BiGaTeO6 (P312) / hybrid DFT (HSE06) / formation energy per atom: -1.3 eV/atom
W2Co (I4/mcm) / DFT-PBEsol / formation energy per atom: 0.0 eV/atom
Cr6RuPd (Pm-3) / RPA@r²SCAN (remark: doubtful: it includes the strain energy of another functional's geometry) / formation energy per atom: 0.1 eV/atom
Ag2TcI6 (R-3), 2D sheet, thickness 1 layer / hybrid DFT (HSE06) (remark: doubtful: it includes the strain energy of another functional's geometry) / formation energy per atom: -0.2 eV/atom
TiNb2Ge2 (P4/mbm) / DFT-PBEsol / formation energy per atom: -0.6 eV/atom
Nb4AgAu3In4 (Imm2) / hybrid DFT (HSE06) / formation energy per atom: 0.0 eV/atom
hexagonal La2O3 (P-3m1) / DFT-PBEsol / formation energy per atom: -3.5 eV/atom [experimental value: formation enthalpy -1793.7 kJ/mol (A-type, 298 K)]
In4AlGa3N2As6 (Cm) / PET-OMat-S (machine-learned potential) / formation energy per atom: -0.2 eV/atom
YGa3Cu4O8 (C2/m) / SOGGA11 (remark: doubtful: it includes the strain energy of another functional's geometry) / formation energy per atom: -1.2 eV/atom
Ca4Pt2Pd (R-3m) / DFT (r2SCAN) / formation energy per atom: -0.8 eV/atom
CoNi3Cu2 (P-3m1) / hybrid DFT (HSE06) (remark: doubtful: it includes the strain energy of another functional's geometry) / formation energy per atom: 0.0 eV/atom
PbCd7S8 (Amm2) / optB88-vdW (remark: doubtful: it includes the strain energy of another functional's geometry) / formation energy per atom: -0.7 eV/atom
GdYPd6In (P3m1) / hybrid DFT (HSE06) / formation energy per atom: -0.9 eV/atom
La8SiGe7 (Cm) / DFT-PBEsol / formation energy per atom: -0.9 eV/atom
LuScS2Br2 (Pmm2), 2D sheet, thickness 1 layer / rVV10 / formation energy per atom: -2.0 eV/atom
Al2InGaP3Sb (Amm2) / r²SCAN+rVV10+SOC / formation energy per atom: -0.5 eV/atom
Ag8Cu (C2/m) / SevenNet-0 (machine-learned potential) / formation energy per atom: 0.0 eV/atom
TiMoSeTe3 (C2/m) / DFT (r2SCAN) (remark: doubtful: it includes the strain energy of another functional's geometry) / formation energy per atom: -0.6 eV/atom
monoclinic CoGe / PET-OMat-S (machine-learned potential) / formation energy per atom: -0.2 eV/atom
CoPt5 (Cmmm) / BEEF-vdW (remark: doubtful: it includes the strain energy of another functional's geometry) / formation energy per atom: 0.0 eV/atom
LaAgSeTe (P21/c) / DFT-PBEsol / formation energy per atom: -1.2 eV/atom
SrMgLaIn (F-43m) / PET-OMAD-S (machine-learned potential) / formation energy per atom: -0.3 eV/atom
Ni2BiSbAsP (P21) / DFT (r2SCAN) / formation energy per atom: -0.1 eV/atom
IrPt4Ni7 (P-3m1) / DFT-PBEsol / formation energy per atom: 0.0 eV/atom